Calculated properties

Task: estimate the r2SCAN+rVV10 result for GaEt3 adsorbed on amorphous Al2O3 with 7.2 F per nm² (coverage 0.90 per nm², intact) (remark: one small patch, and a learned potential made the glass; the surface is metastable, as it has a lower form; a bond of the surface opens).
Answer: net Bader charge of the adsorbate 0.05 e and vacuum energy level shift on adsorption -0.88 eV

Task: estimate the rev-vdW-DF2 result for H2 on Si-terminated C54 TiSi2(111) with 10.3 preadsorbed Cl atoms per nm² (1.36 nm² cell) (remark: the surface itself rearranges; the layer rearranges into a lower form than its reference; an adsorbed state may be short-lived; the layer has a lower arrangement that the search missed; may include a further rebuilding of the surface).
Answer: net Bader charge of the adsorbate 0.00 e, adsorbate-induced work function change -0.01 eV and highest unscaled harmonic adsorbate frequency ω_max 4279 cm^-1